Compound & Case & Theory & Remark & Energy of the 5th of 5 peaks in the oxygen K-edge X-ray absorption spectrum [eV] \\
\hline
amorphous In-Ga-Zn-O (In:Ga:Zn = 4:1:1) & O atom (neighbours Ga at 1.93 Å (which has 4 O), In at 2.11 Å (5 O), In at 2.13 Å (5 O), In at 2.24 Å (6 O)), quenched structure 5, no defects, broadening of 1 eV, energy axis shifted so the ZnO peak matches experiment & r2SCAN with half a core hole & such values missed their lab check; a learned potential made the glass & 546.6 \\